| crystal | space group | case | functional | remark | result |
|---|---|---|---|---|---|
| H4MgMnO4 | - | two-dimensional crystal | DFT (LDA) | not the ground state | ionization energy 1.4 eV |
| GeSi2 | Cm, monoclinic | neutral Ge vacancy (site 1 of 4), 36-atom supercell, Ge-rich conditions | DFT-PBE | - | defect formation energy 3.0 eV |
| ordered Hf0.25Zr0.75O2 | Amm2, orthorhombic | neutral O vacancy (site 1 of 6), 24 atoms per supercell, pure elements as reference | DFT-PBE | doubtful: it includes the strain energy of another functional's geometry | defect formation energy 5.8 eV |
| IrCdSr3O6 | R-3c, rhombohedral | - | DFT-PBE | - | net moment 0.1 μB/atom |
| NiPdSi | P-62m, hexagonal | (10-10) face, 10.6 Å thick | DFT-PBE | - | work function 4.7 eV |
| TiHfC | R3m, rhombohedral | (11-20) face, 4.8 Å thick | DFT (LDA) | doubtful: it includes the strain energy of another functional's geometry | surface energy 3.3 J/m2 |
| PtNiGe2 | P21/m | (010) surface, 5.4 Å film | DFT-PBE | - | density of states within about 0.2 eV of the Fermi level 0.539 states/eV per atom |
| Al8Te2Se3S3 | Cm | sheet, 1 layer | r²SCAN+D3(BJ) | - | mean distance to the nearest neighbour 2.423 Å; height between the outermost atoms 5.234 Å; lattice constant a 3.762 Å; lattice constant b 12.97 Å |